Computed values

Crystal & Case & Method & Remark & Polymorph energy of the bulk from which the slab was cut, measured from the monoclinic (P21/c) bulk [meV per cation] \\
\hline
a free-standing (001) film of 4 cation layers cut from tetragonal (P42/nmc) ZrO2 & indexed on a 3.6 × 3.6 × 5.2 Å cell, with 2 H2O taken up on each face per 26 Å² cell & PBEsol on r²SCAN+rVV10 geometries & not checked against measurements & 78.7 \\
freestanding (112)-oriented tetragonal HfO$_2$ (P42/nmc) thin film with a thickness of 8 cation layers & Miller indices referred to a 3.6 × 3.6 × 5.2 Å cell, 3 HCl adsorbed per 36 Å² surface cell on each side & r²SCAN+rVV10 & not checked against measurements & 127.8 \\
free-standing (011) slab of polar orthorhombic (Pca21) Hf$_{0.5}$Zr$_{0.5}$O$_2$ with 8 cation layers & polar direction c, Hf/Zr/Hf/Zr plane sequence, each surface loses 3 O and gains as many NH per 37 Å² cell & one-shot HSE06 on r²SCAN+rVV10 orbitals and geometries & not checked against measurements & 66.1 \\